DFT results

## boron oxide-I, starting from the P31 structure
SCAN results
relative energy E_rel (reference: P3121 structure): -0.12 meV/atom